DFT results

Crystal  Functional  Electron barrier from InAs₀.₁₂₅P₀.₈₇₅ into In₀.₄₃₇₅Ga₀.₅₆₂₅As [eV]  Hole barrier from InAs₀.₁₂₅P₀.₈₇₅ into In₀.₄₃₇₅Ga₀.₅₆₂₅As [eV]  Calculated Eg(InAs₀.₁₂₅P₀.₈₇₅) [eV]  Calculated Eg(In₀.₄₃₇₅Ga₀.₅₆₂₅As) [eV]
InAs₀.₁₂₅P₀.₈₇₅/In₀.₄₃₇₅Ga₀.₅₆₂₅As heterojunction on InP(001)  HSE06 + SOC  -0.238  -0.369  1.23  0.627